At the PBE+D3 level, InGaAl2O6 (space group R3) (remark: doubtful: it includes the strain energy of another functional's geometry) shows an alloy formation enthalpy from the R32 parent compounds InAlO3 and GaAlO3 of 4.865 meV per atom.